Simulation summary

compound	system	theory	remark	result
hexagonal La2O3	defect pair of substitutional Sr on the La site and H in an interstitial position, charge -1, spin 1/2, about Cs symmetry, nucleus: Sr with 7 O at 2.44 to 2.87 Å and 1 H at 2.71 Å, part of the defect, 2.71 Å from the atom with the most spin	HSE06	this charge is never the stable one; the isotropic part lacks core polarization	isotropic ⁸⁷Sr hyperfine coupling a 3.42 MHz; axial ⁸⁷Sr hyperfine coupling b (A∥ = a + 2b) -0.10 MHz
amorphous In-Zn oxide (In:Zn = 1:2)	O atom (neighbours In at 2.14 Å (which has 5 O), In at 2.14 Å (6 O), In at 2.16 Å (6 O); 2.52 Å from the defect) at interstitial H (charge -1; as H on metal; nearest metals Zn at 1.6 Å, In at 2.2 Å, Zn at 2.4 Å, In at 3.1 Å and Zn at 3.1 Å)	LAK on r²SCAN geometries	such values missed their lab check; a learned potential made the glass; usually not the lowest form at this charge; the sign means little, as η is near 1	quadrupole coupling C_Q of ¹⁷O -5.68 MHz; field-gradient asymmetry η 0.97
amorphous In-Ga-Zn oxide (In:Ga:Zn = 3:2:1)	O atom (bonded to 1 In and 2 Ga; 2.59 Å from the defect) at an O vacancy (charge 0; the missing O was bonded to 3 In and 1 Ga; nearest metals In at 1.9 Å, In at 2.1 Å, In at 2.4 Å, Ga at 2.4 Å and Ga at 3.7 Å)	LAK on r²SCAN geometries	such values missed their lab check; a learned potential made the glass; it may ionize in a larger cell	quadrupole coupling C_Q of ¹⁷O 4.67 MHz
H adatom on Ru(0001) precovered with 1.3 hexafluoroacetylacetonate per nm²	1.59 nm² cell, hfac: hexafluoroacetylacetonate	optB88-vdW//rev-vdW-DF2	the same calculation in rev-vdW-DF2 missed its lab check on clean surfaces	formation energy (against H2(g)) -0.55 eV